Computed values

AgIn3As2Te2 (space group P-4m2), +0.75% shear strain between [001] and [100] | r²SCAN | calculated band gap: 0.00 eV